r²SCAN+rVV10 run on PbSn3Te4 [Pm-3m, cubic] finished: formation energy referenced to the Fm-3m phases of PbTe and SnTe = 5.654 meV per atom
RPA@r²SCAN run on PbSnTe2 [P4/mmm, tetragonal] finished: formation energy referenced to the Fm-3m phases of PbTe and SnTe = 8.925 meV per atom